First-principles data

| crystal | symmetry | theory | ω$_p$ [eV] | r.m.s. Fermi speed [×10⁵ m/s] | resistivity–mean free path product (ρλ) [×10⁻¹⁶ Ω m²] | minimum plasma energy ħω_p [eV] | largest principal plasma frequency [eV] | resistivity–mean free path product along the best axis [×10⁻¹⁶ Ω m²] |
|---|---|---|---|---|---|---|---|---|
| SrAgAu2Al2 | P-3m1 | DFT-r2SCAN | 5.29 | 9.43 | 18.0 | 1.49 | 6.40 | 12.5 |
| monoclinic Ca$_2$AuZn$_2$ intermetallic | C2/m, monoclinic | DFT-r2SCAN | 3.75 | 4.87 | 18.7 | 2.65 | 4.68 | 12.4 |